Hf2TiN3 (space group Immm) | r2SCAN | states at the Fermi level: 0.28 per eV per atom
TaS5 (space group No. 11) | r2SCAN+rVV10 | width of hyperbolic range: 0.76 eV | mean interband ε2 from 800 to 2500 nm: 1.5
KCuFe(PO4)2 (space group No. 14) | r2SCAN+U | electrons per atom (filled shells, K 3p): 6.0 | band centre from the valence band top (filled shells, K 3p): -11.34 eV | electrons per atom (filled shells, Cu 3d): 9.2 | band centre from the valence band top (filled shells, Cu 3d): -3.09 eV | electrons per atom (filled shells, Fe 3d): 5.6 | band centre from the valence band top (filled shells, Fe 3d): -5.79 eV
Hf3Zr3Al2 (space group No. 155) | r2SCAN | bulk modulus: 105 GPa
Hf6Fe5Ga (space group No. 71) | r2SCAN | volume: 16.1 Å³/atom
Fr2MoO2S2 (space group No. 15) | r2SCAN+rVV10 | electrons per atom (filled shells, Mo 4d): 4.1 | band centre from the valence band top (filled shells, Mo 4d): -3.75 eV | electrons per atom (filled shells, O 2p): 4.8 | band centre from the valence band top (filled shells, O 2p): -3.04 eV | electrons per atom (filled shells, S 3p): 4.8 | band centre from the valence band top (filled shells, S 3p): -1.23 eV
Ni6Pd2N (space group No. 225) | r2SCAN + SOC | orbital moments (spins along a, Ni): 0.044 μB | orbital moments (spins along a, Pd): 0.024 μB | orbital moments (spins along a, N): 0.004 μB
Sc2TiPt2In3 (space group Amm2) | r2SCAN | permittivity at 633 nm (ε1): -3.1 | permittivity at 633 nm (ε2): 26